Simulation summary

1. tetragonal Sc₅AuCu₄(101) surface [P4/mmm], d_slab = 12.7 Å: LDA calculated E_g 0.00 eV
2. tetragonal PbSnSe₂(100) surface [P4/nmm], d_slab = 8.7 Å: MS0 calculated E_g 0.82 eV
3. monoclinic LaBrI₂(001) surface [P2₁/m], d_slab = 7.5 Å: GW (G0W0 from r2SCAN) calculated E_g 5.69 eV
4. monoclinic Cs₄RhO₄ [C2/m]: HISS calculated E_g 2.99 eV
5. monoclinic NbReSe₄ [Pm]: PBEsol+DMFT calculated E_g 0.72 eV
6. MgTe [Fm-3m]: PBEsol calculated E_g 0.43 eV; vs observed: MgTe (zincblende, F-43m): band gap 3.4 eV (direct, low temperature)
7. CsInBr3 [Fm-3m], (110) surface, 16.1 Å film: EV93 calculated E_g 1.43 eV
8. orthorhombic TlCuZrSe₃(110) surface [Cmcm], d_slab = 7.4 Å: HSE06 calculated E_g 2.01 eV
9. orthorhombic Sr₂Au₃Ga [Pmm2]: BEEF-vdW calculated E_g 0.00 eV
10. tetragonal La₄InTe₃(100) surface [I4/mmm], d_slab = 6.4 Å: HSE06 calculated E_g 0.00 eV
11. monoclinic RbVCl₆(010) surface [C2/m], d_slab = 6.9 Å: HSE06 calculated E_g 2.08 eV
12. tetragonal Fr₂MoOCl₅(100) surface [I4mm], d_slab = 14.5 Å: r2SCAN calculated E_g 1.39 eV
13. triclinic As₅P₃ [P1]: r2SCAN+D3(BJ) (remark: doubtful: the gap is so narrow that the bands may be crossed or inverted) calculated E_g 0.07 eV
14. Pb3Sn2Se5 [R-3m], (11-20) surface, 8.5 Å film: HSE06 calculated E_g 1.37 eV
15. orthorhombic Mg₃ZrAu₂(110) surface [Pmc2₁], d_slab = 8.1 Å: HISS calculated E_g 0.00 eV
16. orthorhombic TiIn(110) surface [Pmma], d_slab = 10.2 Å: PBEsol calculated E_g 0.00 eV
17. rhombohedral Mg₂Au₄AgAl [R-3m]: SG4 calculated E_g 0.00 eV
18. orthorhombic V₂Rh₃(110) surface [Immm], d_slab = 4.3 Å: r2SCAN calculated E_g 0.00 eV
19. CdSbTe2Cl [C2/m]: vdW-DF3-opt1 calculated E_g 0.68 eV
20. monoclinic Ir₂Rh₃(010) surface [P2₁/m], d_slab = 5.7 Å: HSE06 calculated E_g 0.00 eV
21. rhombohedral Pd₆AuIn₈(10-11) surface [R-3], d_slab = 12.5 Å: r2SCAN+SOC calculated E_g 0.00 eV
22. Al5PSb4 [I-4], (100) surface, 9.5 Å film: r2SCAN calculated E_g 0.25 eV
23. MgCu2SiSe4 [I-42m], (100) surface, 11.3 Å film: HSE06 calculated E_g 1.94 eV
24. SnGe2 [I-4m2]: r2SCAN calculated E_g 0.00 eV